DFT results

clean, distorted cubic TaN(100) surface, surface Ta atom (bonded to 5 N, and to O of the adsorbate; 0.1 Å below the adsorbate-free surface's top heavy atom; Ta-N 1.96 to 2.72 Å, Ta-adsorbate O 1.92 Å) beside reacted O3 (split into 3 × O (on Ta)), adsorption density 0.65 nm⁻² by r2SCAN ΔSCF on r2SCAN+rVV10 geometries (remark: its lab check passed, but had no case like this; the thin slab distorts; the surface is metastable, as it has a lower form; the slab is probably too thin, so it may be 0.4 eV off; its calibration, in a metal, may not carry over; other products may be lower) → Fermi-referenced Ta 4f7/2 XPS binding energy calibrated to a single measured peak 24.34 eV